Computed values

GeSi2C2Sn [P3m1, no. 156], (11-20) facet, 7.0 Å film
functional: PBE+D3(BJ)
remark: doubtful: the gap is so narrow that the bands may be crossed or inverted
calculated lowest direct band-gap energy E_dir: 0.231 eV